Crystal; Symmetry; Theory; Energy offset between the first and second valence bands [eV]
Rb3At2Br; Immm; r2SCAN+rVV10; 0.02
CsGeP; P6_3mc; r2SCAN+rVV10; 1.05
Ce2N2Se; P6_3/mmc; DFT (r2SCAN); 0.00
ordered Cs0.5Rb0.5GaH4; R-3m; DFT (r2SCAN); 0.00
Cs3BaCa2H9; P-3m1; DFT (r2SCAN); 0.00
Fr5HBr4; I4/mmm; r2SCAN+rVV10; 1.86
Sb2Te3; C2/m; r2SCAN+rVV10; 0.31
BiThNSe2; P4/nmm; r2SCAN+rVV10; 0.00
SrCaZn2As3; C2/m; DFT (r2SCAN); 0.29
C12H18O2; P-1; r2SCAN+rVV10; 0.00
HfO(SO4); Pnma; DFT (r2SCAN); 0.00
Rb2SnI6; Fm-3m; r2SCAN+rVV10; 0.00
C6H5K2NaO7; P-1; r2SCAN+rVV10; 0.02
K4ZnW3O12; P-1; DFT (r2SCAN); 0.00
K2YAcSe4; P2/m; r2SCAN+rVV10; 0.01
C20H12Cl2N2Pd; P-1; r2SCAN+rVV10; 0.00
Ca4CeN4; C2/m; DFT (r2SCAN); 0.09
K2ErSbTe4; P2/m; r2SCAN+rVV10; 0.25
Li5AlCl8; Cmmm; DFT (r2SCAN); 0.00
Li13P4N10Br3; Fm-3m; DFT (r2SCAN); 0.09
AcAgCl4; C2/m; r2SCAN+rVV10; 0.92
Ba2LaPaS6; P21/c; r2SCAN+rVV10; 0.00
BeSe; P4_2/mnm; DFT (r2SCAN); 0.00
alpha-BeH2; Ibam; DFT (r2SCAN); 0.02
Rb2SnCl2F2; I4/mmm; r2SCAN+rVV10; 2.85
NaN2HO6; C2/c; DFT (r2SCAN); 0.01
Ba6Bi2Te3O18; Immm; DFT (r2SCAN); 0.43
C5H3N3; P212121; r2SCAN+rVV10; 0.00
SmBO3; P-1; DFT (r2SCAN); 0.10
Pb2HfO6; P42/mnm; DFT (r2SCAN); 0.21
C12H8O2S; P2_1; r2SCAN+rVV10; 0.11
Ca4SbPO; I4mm; DFT (r2SCAN); 0.00